Calculated properties

crystal, space group, system, functional, remark, result
ordered Hg0.6Zn0.4Te, No. 5, "(1 0 0)-oriented surface, 20.0-Å-thick slab", HISS, -, calculated VBM–CBM gap 1.64 eV
FrK2AgAu2Bi2, No. 12, -, PET-MAD-S 1.6 (machine-learned potential), -, bulk modulus B0 20 GPa
BaCaMg, No. 12, -, TM, -, mean density of states in a window of roughly ±0.4 eV centred on EF 1.259 states/eV per atom
Bi4SeTe5, Imm2, -, OFR2, -, mean density of states in a window of roughly ±0.4 eV centred on EF 0.614 states/eV per atom
Cs2Ga2As2O, No. 12, -, r2SCAN, -, mean atomic volume 26.8 Å³ per atom
CaCu2Al, P63/mmc, "neutral Ca-on-Al antisite, 32-atom cell", HSE06, -, mean density of states in a window of roughly ±0.4 eV centred on EF 0.396 states/eV per atom
H3OBr, -, "neutral Br monovacancy in a sheet, 35-site supercell", LDA, -, total magnetic moment per cell 1 Bohr magnetons; highest spin moment of any atom 0.034 Bohr magnetons
Hf5Ga2Sb, No. 69, "Sn-for-Sb substitution, 1 out of 4", OFR2, doubtful: it includes the strain energy of another functional's geometry, ΔE_sub 0.52 eV
VFe4Ga3, No. 139, "neutral Ga on the Fe site, 32-atom cell, chemical potentials of the pure elements", r2SCAN, doubtful: it relaxed to a cell whose proportions differ from the given one's by over 8%, E_f 0.57 eV
TlCdInBr6, No. 149, -, PBEsol, without LO-TO splitting, ω_max(Γ) 176 1/cm
CaZrP, No. 129, -, LDA, -, calculated VBM–CBM gap 0.00 eV
LiSO3F, C2/m, -, rVV10, -, formation energy per atom -1.86 eV atom⁻¹